Calculations on an In atom (bonded to 6 O at 2.11 to 2.27 Å) in amorphous mixed oxide of indium, gallium and zinc in the atomic proportions 1:1:2 (quenched, defect-free, sample ID 4) with r2SCAN with semicore states (remark: such values missed their lab check, which had only other elements; a learned potential made the glass) yield a quadrupole coupling C_Q of ¹¹⁵In of -175 MHz.